DFT results

Within r²SCAN with HSE06 band edges, a film of crystalline Zr$_{3}$TiC$_{4}$ on amorphous ZrO$_{2}$, with 7 interfacial O atoms per nm² (remark: a learned potential made the glass; doubtful) is found to have a hole injection barrier of 4.038 eV.

Within r²SCAN with HSE06 band edges, a film of largely disordered AlY on amorphous Al$_{2}$O$_{3}$, with 7 interfacial O atoms per nm² (remark: a learned potential made the glass; doubtful) is found to have a hole injection barrier of 5.209 eV.

Within r²SCAN with hybrid band edges, amorphous Dy$_{0.7}$Ga$_{0.3}$O$_{0.91}$N$_{0.39}$ on GaN (remark: a learned potential made the glass; 4f levels left out) is found to have a VBO (GaN relative to Dy$_{0.7}$Ga$_{0.3}$O$_{0.91}$N$_{0.39}$) of -0.306 eV.

Within r²SCAN with hybrid band edges, amorphous Sc$_{0.9}$Ca$_{0.1}$O$_{1.45}$ on GaN (remark: a learned potential made the glass) is found to have a VBO (GaN relative to Sc$_{0.9}$Ca$_{0.1}$O$_{1.45}$) of 0.953 eV.

a film of crystalline Nb$_{3}$ZrC$_{4}$ on amorphous ZrO$_{2}$, with 4.5 interfacial O atoms per nm² was studied in r²SCAN with HSE06 band edges (remark: a learned potential made the glass; doubtful), where its hole injection barrier equals 4.132 eV.

Within r²SCAN with HSE06 band edges, crystalline Hf3AlN4 on amorphous HfSiO4 with 4.5 O/nm² between them (remark: a learned potential made the glass; doubtful) is found to have a hole injection barrier of 4.796 eV.

a film of Fe$_{3}$Lu on amorphous ZrO$_{2}$ was studied in r²SCAN with HSE06 band edges (remark: a learned potential made the glass; doubtful), where its hole injection barrier equals 4.196 eV.

Within r²SCAN+rVV10 with HSE06 band edges, P4/mmm NbIr(100) on P4/nmm BiOF(001) (remark: this method failed a lab check: a barrier's change between two metals on one substrate) is found to have a hole injection barrier of 1.92 eV.